Calculated properties

Q: What does HSE06-D3(BJ)//r2SCAN+rVV10 give for the ligand transfer F* + SiCl4 → Cl* + SiFCl3, which hands Cl to a top Al atom (originally bonded to 5 F) on α-AlF3(01-12) at its fivefold site (1.92 nm² cell) (remark: r2SCAN+rVV10 missed its lab check on barriers; this method's largest rise lies between other states)?
A: The energy barrier from the adsorbed state is 0.30 eV, the ΔE$_{TS}$ (relative to the separated reactants) is -0.34 eV and the transition-state energy relative to the adsorbed products is 0.12 eV.

Task: estimate the DFT (r2SCAN) result for an O atom (bonded to 2 Ga and 1 Zn; 3.02 Å from the defect) at an O vacancy holding one H (charge -1; as H on metal; the missing O was bonded to 2 In and 2 Zn; nearest metals Zn at 1.5 Å, Zn at 2.1 Å, In at 2.5 Å, In at 2.5 Å and In at 2.9 Å) in amorphous In-Ga-Zn oxide (In:Ga:Zn = 2:1:1) (remark: such values missed their lab check; a learned potential made the glass; it may ionize in a larger cell; metals trap two of the electrons, and in HSE06 such forms are almost never as stable as charge +1; includes a lasting rearrangement of the glass).
Answer: C_Q(¹⁷O) 2.76 MHz and asymmetry η$_Q$ of the quadrupole coupling tensor 0.83

Q: What does r2SCAN+rVV10 give for the reaction SiHCl3(g) → SiHCl2* + Cl* (dissociative adsorption) at two neighbouring atoms of a step's edge (bare Si and bare Si) on otherwise H-passivated Si(001)-2×1 surface with non-rebonded SB steps (surface cell area 4.73 nm²) (remark: not checked against measurements)?
A: The adsorption energy prior to reaction, negative for binding is -0.38 eV and the reaction energy relative to the separated reactants is -2.34 eV.

Q: What does PBE0-D3(BJ)/SMD//B3LYP-D4 give for the aqueous cleavage of the Si-O bond of Si(OH)3-OSiH3 (a cluster model of SiO2) by F⁻ (2 further explicit waters, etchant at 1 mol/L, associative path) (remark: this method missed its lab check)?
A: The reactant-complex free energy at 25 °C, referenced to the free reactants is -7.2 kJ/mol, the ΔG of TS1 for Si-F bond formation at 25 °C with respect to the separate reactants is 28.2 kJ/mol, the Gibbs energy of the addition intermediate at 25 °C measured from the isolated reactants is 14.4 kJ/mol, the free energy of the second transition state (Si–O bond breaking) relative to the isolated reactants at 25 °C is 44.1 kJ/mol and the ΔG$_{PC}$ relative to isolated reactants (T = 25 °C) is 7.2 kJ/mol.

Task: estimate the r2SCAN+rVV10 result for the polar orthorhombic HfO$_2$ (Pca2_1) (110) surface (polar axis c, with water at a chemical potential of -1.5 eV from a free molecule's energy at 0 K, lowest termination found) (remark: not checked against measurements).
Answer: water coverage 5.5 H2O per nm²

Q: What does HSE06 on r2SCAN geometries give for a Zn atom (bonded to 4 O; 2.42 Å from the defect) at interstitial H (charge -1; as a hydroxyl; nearest metals Zn at 2.3 Å, Zn at 2.4 Å, Ga at 3.0 Å, In at 3.0 Å and Zn at 3.0 Å) in low-density amorphous structure of InGaZnO$_4$ at 5.53 grams per cubic centimetre (remark: such values missed their lab check; a learned potential made the glass; metals trap two of the electrons, and in HSE06 such forms are almost never as stable as charge +1; includes a lasting rearrangement of the glass; the sign means little, as η is near 1)?
A: The C_Q(⁶⁷Zn) is 3.9 MHz.

Task: estimate the transition-state theory with Eckart tunneling on ωB97M-V//ωB97X-D3(BJ) result for the gas-phase ligand exchange Rh(CH2CHCH2)3 + SiH2I2 → Rh(CH2CHCH2)2I + SiH2ICH2CHCH2 (remark: not checked against measurements).
Answer: log₁₀ reaction probability per collision (100 °C, high-pressure limit) -9.5, log₁₀ reaction probability per collision (200 °C, high-pressure limit) -8.9, log₁₀ reaction probability per collision (300 °C, high-pressure limit) -8.5 and log₁₀ reaction probability per collision (400 °C, high-pressure limit) -8.2

Q: What does r2SCAN+rVV10 give for SiH(NMe2)3 adsorbed on bare Ru(0001) (0.99 intact molecules per nm²) (remark: at best metastable, as a reacted form is lower in r2SCAN+rVV10)?
A: The adsorbate charge state from Bader charge analysis (net charge, electron gain negative) is 0.00 e and the work function change upon adsorption is -2.00 eV.

Task: estimate the r2SCAN+rVV10 result for the reaction N (adatom) + P (top layer) → N (top layer) + P (adatom) (an adatom's exchange into the top layer) on clean (110) face of GaP (surface cell area 1.25 nm²) (remark: not checked against measurements).
Answer: barrier height with respect to an intermediate 1.45 eV and reverse barrier from an intermediate 1.05 eV

Task: estimate the r2SCAN on HSE06 geometries result for the Fe interstitial in beta-Si$_3$N$_4$ (charge +2, spin 2, about Ci symmetry, nucleus: Si with 4 N at 1.72 to 1.78 Å, 3.47 Å from the atom with the most spin, mean of 2 alike, the 3rd highest in isotropic coupling's size of 3 such).
Answer: integrated spin magnetization in the atom's Voronoi volume 0.002 electrons

Task: estimate the transition-state theory on r2SCAN+rVV10 result for bis(ethylcyclopentadienyl)ruthenium adsorbed on a full inhibitor layer of 1,3-dimethylimidazol-2-ylidene (bound by IMe → C5H7N2* + ½ H2; 3.4 per nm²) on bare TiN(100) (1.78 nm² cell) (remark: not checked against measurements; its electronic state is in doubt; with estimated vibrations).
Answer: Arrhenius activation energy of molecular desorption at 250 °C 0.71 eV, base-10 logarithm of the Arrhenius A factor for non-dissociative desorption in s⁻¹ at 250 °C 18.2, lg(k$_{des}$/s⁻¹), molecular desorption, T = 150 °C 9.7, lg(k$_{des}$/s⁻¹), molecular desorption, T = 250 °C 11.4 and lg(k$_{des}$/s⁻¹), molecular desorption, T = 350 °C 12.4

Q: What does CCSD(T)//ωB97X-D3(BJ) give for the gas-phase dissociative ionization e⁻ + TiOI → TiI⁺ + O + 2 e⁻ (remark: not checked against measurements; some of this molecule's thresholds have a large triples correction)?
A: The 0 K thermochemical limit for the reaction is 14.09 eV.

Q: What does DD-PBE0 on HSE06 geometries give for a vacant Si site in zinc blende Si$_{0.5}$Ge$_{0.5}$ (an ordered alloy, charge -1, spin 3/2, about Td symmetry, nucleus: Si with 4 Ge at 2.40 to 2.41 Å, 6.17 Å from the atom with the most spin, mean of 12 alike) (remark: the isotropic part lacks core polarization)?
A: The ²⁹Si Fermi contact term is -3.49 MHz and the axial spin-dipolar term b of the ²⁹Si A-tensor (A∥ = a$_{iso}$ + 2b) is -0.75 MHz.

Q: What does a collision-limit estimate on ωB97M-V//PBE0-D3(BJ) give for the gas-phase reaction ZnMe(SiH3) → Zn(SiH3) + Me (remark: not checked against measurements)?
A: The log₁₀ of the upper-bound high-pressure-limit rate coefficient in s⁻¹ at 200 °C is -15.3, the log₁₀ of the upper-bound high-pressure-limit rate coefficient in s⁻¹ at 300 °C is -9.5 and the log₁₀ of the upper-bound high-pressure-limit rate coefficient in s⁻¹ at 400 °C is -5.4.

Task: estimate the DFT (r2SCAN) result for Cu migration by the vacancy mechanism in Al3Sc [Pm-3m] (on Al's site, paired with a vacancy of Al) (remark: not checked against measurements).
Answer: impurity–vacancy binding energy (positive if attractive) -0.09 eV

Task: estimate the r2SCAN+rVV10 result for the reaction OH* + EtSH → SEt* + H2O (surface group's replacement) on hydroxylated (111) surface of bixbyite-type Y$_2$O$_3$, bearing 3.1 bridging OH groups per square nanometre (surface cell area 1.94 nm²) (remark: the saddle may be that of another motion).
Answer: Bader charge of reacting O (TS) -1.33 e, Bader charge of reacting S (TS) -0.09 e and Bader charge of reacting H (TS) 0.02 e

Task: estimate the HSE06 ΔSCF on r2SCAN geometries result for an In atom (neighbours O at 2.08, 2.15, 2.18, 2.22, 2.29 and 2.34 Å; nearest metal In at 3.23 Å; 3.3 Å from the defect) at an O vacancy (charge +2; the missing O was bonded to 3 In and 1 Zn; nearest metals Zn at 1.9 Å, In at 2.1 Å, In at 2.4 Å, In at 2.9 Å and In at 3.3 Å) in a-In-Zn-O (cation ratio In:Zn = 2:1) (remark: not checked against measurements; a learned potential made the glass; includes a lasting rearrangement of the glass; without the cell's charged background, about 0.2 eV higher per unit of positive charge).
Answer: core-electron binding energy shift ΔCEBE of In 3d from the In mean in the defect-free film 0.43 eV

Q: What does r2SCAN+rVV10 give for S on Zr's site in free-standing monolayer 1T-ZrS2 (remark: one charge is never the lowest in HSE06 (negative U); such values missed their lab check)?
A: The (0/−) thermodynamic transition level above the valence band edge is 1.57 eV, the (0/−) thermodynamic transition level below the conduction band edge is -0.04 eV, the ε(0/-1) vs. vacuum is -5.23 eV, the (−/2−) thermodynamic transition level above the valence band edge is 1.47 eV, the (−/2−) thermodynamic transition level below the conduction band edge is 0.06 eV and the ε(-1/-2) vs. vacuum is -5.33 eV.

Q: What does rev-vdW-DF2 with HSE06 band edges give for a Si substitutional on Sc in cubic Sc$_2$O$_3$ [Ia$\bar{3}$] (24d site, coordinated by 6 O at 2.12 Å on average, elemental reservoirs) (remark: not checked against measurements)?
A: The formation energy with the Fermi level at midgap is 3.32 eV and the equilibrium charge state for a mid-gap Fermi level is 1 e.

Q: What does transition-state theory on rev-vdW-DF2//r2SCAN+rVV10 give for the reaction O-H* + TiCl4 → O-TiCl3* + HCl at a full inhibitor layer of butanethiol (bound by BuSH + OH* → C4H9S* + H2O; 2.7 per nm²) on amorphous TiO$_2$ surface bearing 4.1 OH groups per nm² (1.46 nm² supercell, gas pressure 10 Pa) (remark: not checked against measurements; an unconfirmed saddle; one patch of a glass that a learned potential made; with estimated vibrations)?
A: The Arrhenius activation energy of the reaction from the adsorbed state at 250 °C is 0.80 eV, the log10 of the first-order rate constant for reaction of the adsorbed species, in s⁻¹, at 250 °C is 5.4, the log10(k$_{rev}$/s⁻¹) at 250 °C is 12.8 and the log10 of the reaction probability per surface collision at 250 °C is 0.0.

Task: estimate the r2SCAN + Landauer transport result for the bcc Mo(110) / C2/m CuAl(010) junction (stacking from bottom to top, 19:2 coincidence cell, strain ≤ 0.6%, close-packed rows rotated by 2° from one crystal to the next) (remark: this method missed its lab check on sharp joins of pure metals; an idealized interface).
Answer: RA product 1.97 fΩ m², mean electron reflectivity seen from the lower Mo 72.9 %, mean interface reflection probability for electrons from the upper CuAl 50.4 % and Landauer–Büttiker conductance per unit area 0.3128 ×10¹⁵ S/m²

Q: What does DFT (r2SCAN) give for a Ga atom (bonded to 4 O; 3.49 Å from the defect) at interstitial H (charge -1; as H on metal; nearest metals Zn at 1.7 Å, In at 1.8 Å, Ga at 2.8 Å, In at 3.2 Å and Zn at 3.2 Å) in amorphous InGaZnO_x (In/Ga/Zn molar ratio 1/3/2) (remark: such values missed their lab check; a learned potential made the glass; the structure isn't a minimum in HSE06; usually not the lowest form at this charge)?
A: The nuclear quadrupole coupling constant C_Q of ⁷¹Ga is 19.6 MHz and the asymmetry η$_Q$ of the quadrupole coupling tensor is 0.81.

Task: estimate the optB88-vdW//rev-vdW-DF2 result for RhF$_5$ on the (111) surface of rhodium (remark: the same calculation in rev-vdW-DF2 missed its lab check).
Answer: adsorption energy ΔE$_{ads}$ (exothermic negative) -4.84 eV and E$_{form}$ (ref. Rh(s), HF(g), H$_2$(g)) 1.42 eV

Task: estimate the ωB97M-V/SMD//B3LYP-D4 result for the second intermediate in the aqueous cleavage of the Si-O bond of Si-OH at a corner of the cage Si4O6, whose other corners bear H (a cluster model of SiO2) by HF with H3O⁺ (3 further explicit waters, etchant at 1 mol/L, its parts already together, associative path; at this point: adduct).
Answer: Wiberg index of the scissile Si–O bond to the leaving group 0.43, intrinsic atomic orbital (IAO) charge on the Si center 1.94 e, intrinsic atomic orbital (IAO) charge of the departing oxygen -0.69 e and Si-F Wiberg bond order (new bond) 0.63